{"compound": "monoclinic ZrO2", "space_group": "P21/c", "system": "substitutional C on the O site, charge -1, spin 1/2, on the O site with 4 Zr at a mean 2.21 Å, about C1 symmetry, nucleus: Zr with 6 O at 2.07 to 2.32 Å and 1 C at 2.19 Å, 2.19 Å from the atom with the most spin", "method": "HSE06", "remark": "this charge is never the stable one", "quadrupole interaction constant eQV_zz/h for zirconium-91 [MHz]": -26.2, "nuclear quadrupole coupling asymmetry η": 0.64, "atomic spin population (Voronoi partitioning) [electrons]": 0.024, "s-projected spin magnetization within the atom's PAW sphere [electrons]": 0.006, "N_p↑ − N_p↓ in the atom's PAW sphere [electrons]": 0.004, "d-orbital spin population in the atom's PAW sphere [electrons]": 0.010}
{"compound": "amorphous InGaZnO4 of low density (5.53 g/cm³)", "system": "In atom (bonded to 6 O; 2.72 Å from the defect) at an O vacancy holding two H (charge +2; as one H on metal and a hydroxyl; the missing O was bonded to 1 In and 2 Ga; nearest metals Ga at 1.7 Å, In at 2.2 Å, Ga at 2.5 Å, Zn at 3.0 Å and Ga at 3.5 Å)", "method": "LAK on r2SCAN geometries", "remark": "such values missed their lab check, which had only other elements; a learned potential made the glass", "C_Q(¹¹⁵In) [MHz]": 180}
{"compound": "SiH2SiH2 adsorbed on Si-terminated hexagonal MoSi2(10-11)", "method": "optB88-vdW//rev-vdW-DF2", "remark": "the same calculation in rev-vdW-DF2 missed its lab check; some starts fell apart, so it may be short-lived", "formation energy referenced to gas-phase SiH4 and H2 [eV]": -1.02}
{"compound": "ZrC", "space_group": "Fm-3m", "system": "neutral Zr vacancy, reconstructed, with host C displaced off the lattice sites, removed Zr referred to the pure element", "method": "PBEsol on rescaled r2SCAN geometries", "remark": "not checked against measurements", "defect formation energy [eV]": 7.74}